DFT results

Within HSE06 on r2SCAN geometries, an In atom (bonded to 5 O; 2.88 Å from the defect) at an O vacancy (charge +2; the missing O was bonded to 3 In and 1 Zn; nearest metals In at 2.1 Å, Zn at 2.2 Å, In at 2.4 Å, In at 2.9 Å and Ga at 3.0 Å) in InGaZnO4 (amorphous) (remark: such values missed their lab check, which had only other elements; a learned potential made the glass) is found to have a ¹¹⁵In NQCC (C_Q) of -309 MHz.